crystal  space group  case  functional  remark  result
zinc-blende BAs  -  interstitial argon (Ar_i) diffusion, neutral  HSE  this method missed its lab check  migration barrier (in all three dimensions) 1.79 eV
Cu2Si(001)  Immm  terminated by a half layer of Si, with Cu beneath  r²SCAN  -  outer atoms move out from slab middle (Si) -0.15 Å
Ti5Si3C(10-10)  P63/mcm  Si-terminated, with Ti beneath  r²SCAN  -  tensile surface stress averaged over directions 2.8 N/m
Zr3Lu4O12  P1  Zr_Lu defect, Wyckoff position 1a (0.09, 0.55, 0.25)  r²SCAN with HSE06 band edges  further charges may be stable  zero phonon line (hole capture at charge 0) 5.01 eV; relaxation energy (hole capture at charge 0) 0.83 eV; mean phonon energy (hole capture at charge 0) 68 meV; lower bound on the Huang Rhys factor (hole capture at charge 0) 12.3; classical barrier to nonradiative capture (hole capture at charge 0) 5.23 eV; emission peak if radiative (hole capture at charge 0) 4.17 eV
Ti2CrPt  P4/mmm  (101) surface, ending in half a plane of Cr over Ti  r²SCAN  -  surface energy 2.15 J/m2
ZnFe7  I4/mmm  -  r²SCAN  -  magnetic moment 2.27 μB/atom
NbCa7Si2N9(010)  P21/m  Ca-terminated, with 2 Ca beneath  r²SCAN  -  empty surface states below conduction bottom 0.75 eV; tensile surface stress averaged over directions 0.8 N/m
sillenite-type Bi12SiO20  -  V_O defect, Wyckoff site 8c, atomic coordinates 0.41, 0.41, 0.41  DD-RSH-CAM  further charges may be stable  transition level above valence band (+2/+1) 3.89 eV; transition level below conduction band (+2/+1) 0.38 eV; transition level above valence band (+1/0) 4.04 eV; transition level below conduction band (+1/0) 0.23 eV
Sr5Sb3F  I4/mcm  (001) surface, ending in half a plane of SbF over 2 Sr  r²SCAN+rVV10  -  filled surface states above valence top 0.11 eV; empty surface states below conduction bottom 0.22 eV; tensile surface stress averaged over directions -0.9 N/m
C12H12F4O8Zn  P-1  (110) surface, ending in H over H3O3  r²SCAN+rVV10  -  surface energy 0.19 J/m2
Cu2ZnSiSe1.5S2.5  Pmn21  random alloy  r²SCAN  -  mean nearest neighbour distances (Cu–Se) 2.41 Å; mean nearest neighbour distances (Cu–S) 2.29 Å; mean nearest neighbour distances (Zn–Se) 2.45 Å; mean nearest neighbour distances (Zn–S) 2.36 Å; mean nearest neighbour distances (Si–Se) 2.28 Å; mean nearest neighbour distances (Si–S) 2.16 Å
Mn2TaB4(001)  Immm  Mn-terminated, with B beneath  r²SCAN  -  surface energy 2.19 J/m2
Bi3SbS6  P21/m  S vacancy, site 2e at 0.75 0.25 0.2  DD-RSH-CAM  further charges may be stable  transition level above valence band (+2/0) 1.12 eV; transition level below conduction band (+2/0) 0.35 eV
hexagonal La2O3  P-3m1  (Y_La–Ge_La) defect complex  HSE  Ge_La–Y_La(-1) has rearranged away from the named sites; the host may rearrange around Ge_La–Y_La(-1)  transition level above valence band (+1/-1) 3.42 eV; transition level below conduction band (+1/-1) 1.88 eV
TaZrCr2O8(010)  Cmmm  terminated by 2 O, with Cr2ZrTaO4 beneath  r²SCAN  -  tensile surface stress averaged over directions 1.3 N/m
monoclinic Cu2GeS3  -  V_Cu defect, 4a (0, 0.08, 0), allowed μi giving the lowest defect ΔHf  r²SCAN with HSE06 band edges  -  formation energy with Fermi level at valence band top (charge 0) 0.81 eV; formation energy with Fermi level at valence band top (charge -1) 0.87 eV
Al2C3N6  R-3c  vacancy-mediated aluminum self-diffusion, ion charge: 3, path: the easiest that leads in all three directions  r²SCAN on a learned potential's paths  -  migration barrier in all three directions 5.28 eV
GdTi0.25Sc0.75O3  Pnma  configurationally random alloy  r²SCAN+U  -  volume 12.3 Å³/atom
Cu4CdZnSn2S8  P-42m  Zn on Cu's site  HSE  -  transition level above valence band (+1/0) 1.12 eV; transition level below conduction band (+1/0) 0.01 eV
tetragonal double perovskite TaYBa2O6  -  N_O defect, 4e site (0, 0, 0.26)  r²SCAN with HSE06 band edges  further charges may be stable  unpaired electrons (charge +3) 0.00; unpaired electrons (charge +2) 1; unpaired electrons (charge 0) 1; unpaired electrons (charge -1) 0.00
Ag3SeF8(001)  C222  terminated by a half layer of AgF2, with Ag beneath  r²SCAN  -  outer atoms move out from slab middle (Ag) 0.06 Å; outer atoms move out from slab middle (F) 0.08 Å
wurtzite BeO  -  (V_Be–F_O) defect complex  HSE  -  transition level above valence band (-1/-3) 9.12 eV; transition level below conduction band (-1/-3) 0.45 eV
AlIn2BiSe6  C2/c  -  r²SCAN+rVV10  -  layer ionisation energy 6.05 eV; layer electron affinity 4.13 eV; layer thickness between outermost nuclei 3.32 Å; layer spacing in the crystal 6.01 Å; shortest contact between layers 3.19 Å
Ca0.492La0.508  Fm-3m  configurationally random alloy  r²SCAN  -  mixing energy 67.8 meV/atom; interaction parameter 0.271 eV per shared site; density 3.74 g/cm³; volume above Vegard's law 0.3 %